crystal; space group; system; functional; calculated lowest direct bandgap [eV]
tetragonal LiKHI; P4mm, tetragonal; biaxial ε∥ = +3%, (100) plane; LDA; 3.392